Calculated properties

Calculations on Y2Mg3Al2 in Cmmm with DFT (r2SCAN) yield an yttrium 4d occupation number per atom of 2.5, a normalized first moment of the occupied Y 4d projected density of states about EF of -1.58 eV, an aluminum 3p occupation number per atom of 2.4 and a normalized first moment of the occupied Al 3p projected density of states about EF of -2.40 eV.
Calculations on hexagonal AgAlGa₃ in P6₃mc with DFT (r2SCAN) yield a silver 4d occupation number per atom of 9.8, a normalized first moment of the occupied Ag 4d projected density of states about EF of -5.38 eV, a gallium 4s occupation number per atom of 1.2, a normalized first moment of the occupied Ga 4s projected density of states about EF of -5.55 eV, a gallium 4p occupation number per atom of 2.0 and a normalized first moment of the occupied Ga 4p projected density of states about EF of -4.36 eV.
Calculations on tetragonal Ge₂MnO₆ in P4₂/mnm with r²SCAN+U yield a manganese 3d occupation number per atom of 4.7, an occupied Mn 3d band centre relative to the VBM of -4.49 eV, a germanium 4s occupation number per atom of 0.6, an occupied Ge 4s band centre relative to the VBM of -8.44 eV, a germanium 4p occupation number per atom of 0.9 and an occupied Ge 4p band centre relative to the VBM of -5.41 eV.
With DFT (r2SCAN), we obtain for orthorhombic MnNiP₂ in Pmn2₁ a manganese 3d occupation number per atom of 5.9, a normalized first moment of the occupied Mn 3d projected density of states about EF of -2.68 eV, a nickel 3d occupation number per atom of 8.8, a normalized first moment of the occupied Ni 3d projected density of states about EF of -2.94 eV, a phosphorus 3p occupation number per atom of 3.7 and a normalized first moment of the occupied P 3p projected density of states about EF of -4.93 eV.
Calculations on tetragonal GaPdSc₂ in P4/mmm with DFT (r2SCAN) yield a gallium 4p occupation number per atom of 2.5 and a normalized first moment of the occupied Ga 4p projected density of states about EF of -2.52 eV.
Calculations on Ti5Pd6Sn in Immm with DFT (r2SCAN) yield a titanium 3d occupation number per atom of 2.8, a normalized first moment of the occupied Ti 3d projected density of states about EF of -1.91 eV, a palladium 4d occupation number per atom of 9.2, a normalized first moment of the occupied Pd 4d projected density of states about EF of -3.84 eV, a tin 5s occupation number per atom of 1.4 and a normalized first moment of the occupied Sn 5s projected density of states about EF of -8.15 eV.
With r²SCAN+U, we obtain for hexagonal Cr₃O₈Zn₂ in P6₃mc a zinc 3d occupation number per atom of 9.9, an occupied Zn 3d band centre relative to the VBM of -4.72 eV, a chromium 3d occupation number per atom of 3.9, an occupied Cr 3d band centre relative to the VBM of -3.03 eV, an oxygen 2p occupation number per atom of 5.0 and an occupied O 2p band centre relative to the VBM of -3.42 eV.
Calculations on tetragonal Au₃Ge₄La₂Pt in P4̄m2 with DFT (r2SCAN) yield a gold 5d occupation number per atom of 9.5, a normalized first moment of the occupied Au 5d projected density of states about EF of -5.51 eV, a germanium 4s occupation number per atom of 1.5, a normalized first moment of the occupied Ge 4s projected density of states about EF of -8.80 eV, a germanium 4p occupation number per atom of 2.9 and a normalized first moment of the occupied Ge 4p projected density of states about EF of -3.59 eV.